## Ti9ZnIn2 (P4/mmm), neutral Ti vacancy (site 3 of 4), 24-atom cell
EV93 results
density of states within about 0.4 eV of the Fermi level: 1.270 states/eV per atom

## BaMg4GeSi2 (P4/mmm), neutral magnesium-on-germanium antisite defect, cell size N_atoms = 32
HSE06 results
density of states within about 0.4 eV of the Fermi level: 0.189 states/eV per atom

## PtAu2Cu3 (C2/m)
r2SCAN+SOC results
density of states within about 0.4 eV of the Fermi level: 0.301 states/eV per atom

## ZrPd6Zn (P4/mmm), neutral Zn vacancy, 32-atom cell
HSE06 results
density of states within about 0.4 eV of the Fermi level: 0.443 states/eV per atom

## Ba2NiO4 (I4/mmm), neutral interstitial barium, cell size N_atoms = 35
r2SCAN+rVV10 results
density of states within about 0.4 eV of the Fermi level: 0.432 states/eV per atom

## HfZr2Ti2N5 (I4mm)
HSE12s results
density of states within about 0.4 eV of the Fermi level: 0.343 states/eV per atom

## Ga4N2PAs (Pm)
HISS results
density of states within about 0.4 eV of the Fermi level: 0.046 states/eV per atom

## Mg2Sc6O (Fm-3m), lithium substitutional on magnesium, substitution level 1/8
HSE06 results
density of states within about 0.4 eV of the Fermi level: 0.745 states/eV per atom

## SrRh2Ga2 (Cmme)
PBEsol results
density of states within about 0.4 eV of the Fermi level: 0.409 states/eV per atom

## Cu3AsSe4 (I-42m), Pd substituting for As, 1 in 4
HSE06 results
density of states within about 0.4 eV of the Fermi level: 0.186 states/eV per atom

## Sr2Pt3Sn (R-3m)
LDA results
density of states within about 0.4 eV of the Fermi level: 0.456 states/eV per atom

## Fe5Ni6Ga (C2/m)
PBEsol results
density of states within about 0.4 eV of the Fermi level: 0.820 states/eV per atom
spin polarisation near the Fermi level: -35.33 %
largest spin moment on one atom: 2.549 μB

## Co2FeAl (Fm-3m), tin substitutional on cobalt, substitution level 1/16
r2SCAN+rVV10 results
density of states within about 0.4 eV of the Fermi level: 0.329 states/eV per atom
spin polarisation near the Fermi level: 3.71 %
net spin moment of the cell: 41.62 μB
largest spin moment on one atom: 3.030 μB

## δ-Pd2Al3, germanium substitutional on palladium, Ge doping level: 3.57%
LDA results
density of states within about 0.4 eV of the Fermi level: 0.224 states/eV per atom

## SrCuScN (P4/nmm)
PBEsol results
density of states within about 0.4 eV of the Fermi level: 0.410 states/eV per atom

## La2Au4Al3Si (P-4m2)
r2SCAN+D3(BJ)-ATM+SOC results
density of states within about 0.4 eV of the Fermi level: 0.461 states/eV per atom